First-principles data

| Compound | Space group | Case | Functional | Remark | Compression modulus [GPa] | expt. |
|---|---|---|---|---|---|---|
| GaInAsN | R3m | - | PET-MAD-S 1.6 (machine-learned potential) | - | 78 | - |
| BiSbO$_{4}$ | Cmmm | - | PET-MAD-S 1.6 (machine-learned potential) | - | 150 | - |
| HfZrGe$_{2}$O$_{8}$ | P2 | - | MACE-MPA-0 (machine-learned potential) | - | 175 | - |
| NaAg$_{3}$Li$_{4}$S$_{4}$ | P$\bar{4}$3m | - | PBEsol | - | 54 | - |
| rocksalt TiC | - | - | PET-MAD-S 1.6 (machine-learned potential) | - | 247 | bulk modulus 242.2 GPa (NaCl structure, from elastic constants) |
| ilmenite-type MgSnO$_{3}$ | R$\bar{3}$ | - | LDA | - | 157 | - |
| TiCu | R-3m | - | EAM (force field) | doubtful: it relaxed to a cell whose proportions differ from the given one's by over 8% | 90 | - |
| YSc$_{2}$InAs$_{4}$ | I4/mmm | - | r²SCAN | - | 83 | - |
| TiSiO$_{4}$ | F$\bar{4}$3m | - | PBEsol | - | 116 | - |
| InAl$_{3}$Sb$_{4}$ | P$\bar{4}$m2 | on the lattice of GaAl3Sb4 | PET-MAD-S 1.6 (machine-learned potential) | - | 58 | - |
| Nb | - | - | MEAM (force field) | - | 173 | bulk modulus 170 GPa (bcc) |
| LiYTa | P63/mmc | - | PET-OMat-S (machine-learned potential) | - | 62 | - |